NaC₁₂ [P6/mmm, No. 191] was studied in rev-vdW-DF2, where its volume equals 9.4 Å³ per atom.